Calculated properties

t-O₂Zr, Na dopant on a Zr site by DD-RSH-CAM => distance from the Na atom to its nearest neighbour, O (charge -3) 2.29 Å, displacement of the Na atom from the lattice site (charge -3) 0.00 Å